- fluorinated m-ZrO₂(1̄11) slab with F coverage of 18.0 nm⁻², recoil ejection of ZrF from the surface, collective outward-normal kick to ZrF, 3 Zr-O and 4 Zr-F surface bonds, Zr 1.80 Å below the highest atom, 1.33 nm² cell, 0 K: r2SCAN molecular dynamics (remark: not checked against measurements; it probably comes clear as an ion, and the cost of making it neutral is counted) outward kinetic energy left to the ZrF3 once it has escaped (estimated after a recoil of 15.45 eV) 0.28 eV